DFT-HSE06 gives Co(AsF₃)₂(AsF₆)₂ in P2₁/c, monoclinic a calculated band gap of 5.30 eV.

DFT-r2SCAN gives Ca₃Al₂(SeO₃)₆ in R3̄c, rhombohedral a Se–O nearest-neighbor distance of 1.66 Å, an Al–O nearest-neighbor distance of 1.90 Å and a Ca–O nearest-neighbor distance of 2.44 Å.

r²SCAN+rVV10 gives EuBi₂ in Cmcm, orthorhombic (remark: metallic, and in good metals electrons carry most of the heat) a bulk/shear modulus ratio of 1.80, a longitudinal speed of sound of 2.74 km s⁻¹, a S-wave velocity V_S of 1.55 km s⁻¹, a mean sound speed of 1.72 km s⁻¹, a θ_D of 163 K and a κ_min of 0.33 W/m-K.

r²SCAN+U predicts that Sr₄NiTaO₈ in Cmmm, orthorhombic has a modulus of elasticity in shear of 55.0 GPa, an E-modulus of 144 GPa, a Poisson ratio of 0.31, a density ρ of 6.18 g/cc, a bulk modulus under hydrostatic loading of 128 GPa and a universal anisotropy index A^U of 1.3.